First-principles data

Hg4MgSTe4 (Imm2), uniaxial strain ε = -3% along [001]
functional: PBEsol+D3
energy relative to the unstrained cell: 1.159 meV/atom
uniaxial stress, positive in tension: -0.396 GPa

Ge8PbSi3 (P3m1), sheared by +0.75% between the [1-100] and [11-20] axes
functional: GFN1-xTB (tight binding)
theoretical band gap: 0.00 eV

Bi3KMg4 (R-3m)
functional: DD-r²SCANH
theoretical band gap: 0.78 eV

GeHf2O8Sn (C222)
functional: PBEsol
remark: without LO-TO splitting
highest zone-center phonon: 815 cm⁻¹

Co5Cu (P-62m)
functional: optB88-vdW
density of states within about 0.2 eV of the Fermi level: 0.755 states/eV per atom
spin polarisation near the Fermi level: -60.94 %
largest spin moment on one atom: 1.569 μB

Cu2InGaSe2Te2 (C2), -1.5% biaxial strain in the (001) plane
functional: r²SCAN+rVV10
theoretical band gap: 0.32 eV

Ag2CaGaGe (I4mm)
functional: PBEsol
lowest optical phonon at the zone centre (negative if imaginary): 58.56 cm⁻¹

TiVSi2 (P2/m)
functional: PET-OMAD-S (machine-learned potential)
remark: without LO-TO splitting
highest zone-center phonon: 396 cm⁻¹